First-principles data

We ran r2SCAN on the (010) surface plane of orthorhombic Sr2ZnHfS5 (space group Cmc21, orthorhombic) (terminated by a half-occupied layer of S, with Zn, S, Sr, Sr, S, S and Hf beneath) and found that its outward relaxation of surface S atoms relative to the slab center is 0.01 Å.
We ran r2SCAN on the (100) surface plane of defect chalcopyrite ZnGa2Se4 (terminated by a half-occupied layer of Se, with ZnGa2 beneath) and found that its theoretical surface band gap is 1.39 eV.
When a calcium antisite on the copper site in hexagonal CaCuAs (space group P63/mmc, hexagonal) (in the growth that favours it most) is calculated with r²SCAN with HSE06 band edges, the formation energy (charge +1, Fermi level at VBM) is 2.39 eV and the formation energy (charge 0, Fermi level at VBM) is 2.88 eV.
We ran r2SCAN on the (11-20) surface plane of rhombohedral Ba3In(BO3)3 (space group R-3, rhombohedral) (terminated by a half-occupied layer of Ba2O2, with Ba beneath, from the bulk band edges) and found that its VBM depth below vacuum is 3.79 eV.
We ran r²SCAN+rVV10 with HSE06 band edges on interstitial Pr in PrOBr (space group P4/nmm) and found that its number of unpaired electrons outside 4f shells in charge state +3 is 0.00, its number of unpaired electrons outside 4f shells in charge state +2 is 1, its number of unpaired electrons outside 4f shells in charge state -1 is 2 and its number of unpaired electrons outside 4f shells in charge state -2 is 1.
We ran r2SCAN on the dilute limit of Fe doping in θ-CuAl2 (remark: it replaces Cu) and found that its dissolution energy at saturation is 1.01 eV, its ΔV is -1.6 Å³ per solute atom and its impurity magnetic moment is 1.5 μB.
When the zinc vacancy in monoclinic Mg5ZnO6 (space group C2/m, monoclinic) is calculated with r²SCAN with HSE06 band edges (remark: further charges may be stable), the number of unpaired electrons in the -1 charge state is 1 and the number of unpaired electrons in the -2 charge state is 0.00.
We ran r2SCAN on a randomly substituted solid solution of LuxBi1−xVO4 (x = 0.65) (space group I41/a, tetragonal) and found that its volume is 11.8 A^3/atom.
We ran r²SCAN with HSE06 band edges on interstitial K in KAgO (space group I4/mmm) and found that its (+1/0) charge transition level above the VBM is 2.93 eV and its donor ionization energy (+1/0) is 0.00 eV.
We ran r²SCAN+rVV10 with HSE06 band edges on Mg on Al's site in AlICl6 (space group P21) and found that its acceptor ionization energy (0/−1) is 1.59 eV and its (0/−1) charge transition level below the CBM is 1.83 eV.
When a fluorine antisite on the sulfur site in tetragonal TbSF (space group P4/nmm, tetragonal) is calculated with HSE06 (remark: 4f levels left out), the (+1/0) charge transition level above the VBM is 2.15 eV and the donor ionization energy (+1/0) is 0.02 eV.
When the (10-11) surface plane of trigonal MnCo3Al2 (space group P-3m1, trigonal) (terminated by a half-occupied layer of Mn2Al, with 3 Co beneath) is calculated with r2SCAN, the local moment on the manganese atoms nearest the surface is 3.82 μB.
When a nitrogen-on-sulfur substitution in orthorhombic Ga2S3 (space group Imm2, orthorhombic) (site 4d at 0 0.33 0.24) is calculated with HSE06 (remark: further charges may be stable), the acceptor ionization energy (0/−1) is 0.43 eV and the (0/−1) charge transition level below the CBM is 2.15 eV.
We ran HSE06 on the (10-14) surface plane of rhombohedral FeIn(BO3)2 (space group R-3, rhombohedral) (O-terminated, with O and FeInB2O2 beneath, from the bulk band edges) and found that its VBM depth below vacuum is 8.41 eV.
When a randomly substituted solid solution of HgxPb1−xTe (x = 0.758) (space group F-43m, cubic) is calculated with r²SCAN+rVV10 (remark: The cell didn't keep the structure that is given, since its atoms moved up to 2.1 Å from their sites, the atoms of one kind of site moved 0.51 Å together and it was strained by 8%, so its values are those of a distorted form; The semilocal gap was 0.20 eV narrower at other k-points than at the end members' valleys, so the gap is too wide by about that), the mixing energy is -11.0 meV atom⁻¹, the interaction parameter Ω is -0.120 eV per shared site, the density is 7.92 g/cc and the excess volume over the linear Vegard interpolation between end members is -6.9 %.
We ran r²SCAN+U on the (001) surface of Fe2GeO5 (space group P-1) (ending in 2 O over Fe and O) and found that its outward relaxation of surface O atoms relative to the slab center is -0.01 Å.
When a bismuth antisite on the barium site in monoclinic Ba2BiSbO6 is calculated with r²SCAN with HSE06 band edges (remark: further charges may be stable), the (+1/0) charge transition level above the VBM is 2.04 eV and the donor ionization energy (+1/0) is 0.77 eV.
We ran r²SCAN+rVV10 on the (001) surface plane of triclinic C24H24Cl6Cu2N4O8 (space group P-1, triclinic) (terminated by a half-occupied layer of H, with H, C (out of CH), OH, C, CuO2H2 (out of CuO2H3) and O beneath, from the bulk band edges) and found that its EA is 4.10 eV.
In the lab, SiO2 (Fd-3m) shows a formation enthalpy of -905.49 kJ/mol, or -3.1283 eV/atom (β-cristobalite, 298 K). When cubic SiO2 (space group Fd-3m, cubic) is calculated with r2SCAN, the formation energy per atom is -3.00 eV atom⁻¹.
We ran r²SCAN with HSE06 band edges on an arsenic antisite on the phosphorus site in monoclinic CdSiAsP (space group Cc, monoclinic) (in the growth that favours it most) and found that its formation energy (EF = Eg/2) is 0.02 eV.
We ran r2SCAN on a random alloy of Hf0.375Zr0.625O2 (space group Pbca) and found that its volume is 11.2 A^3/atom.
We ran r²SCAN with HSE06 band edges on Zr on Sc's site in ScTaO4 (space group Pnc2) (remark: further charges may be stable) and found that its zero-phonon line for hole capture in charge state 0 is 4.72 eV, its relaxation energy for hole capture in charge state 0 is 0.77 eV, its average phonon energy for hole capture in charge state 0 is 83 meV, its lower bound on the electron–phonon coupling strength (Huang–Rhys S) for hole capture at defect charge 0 is 9.3, its classical hole capture barrier (q = 0) is 5.10 eV and its luminescence band maximum for radiative capture of a hole by the defect with charge 0 is 3.96 eV.
We ran r2SCAN on the (001) surface plane of tetragonal CuMnFeS4 (space group P4122, tetragonal) (Cu-terminated, with S beneath) and found that its workfunction is 5.71 eV.
We ran HSE06 on a chlorine–tantalum defect pair (Cl(O)–Ta(Zr)) in monoclinic ZrO2 and found that its (+4/+2) charge transition level above the VBM is 0.40 eV, its (+4/+2) charge transition level below the CBM is 4.81 eV, its (+2/+1) charge transition level above the VBM is 4.10 eV, its (+2/+1) charge transition level below the CBM is 1.11 eV, its (+1/0) charge transition level above the VBM is 4.54 eV and its donor ionization energy (+1/0) is 0.67 eV.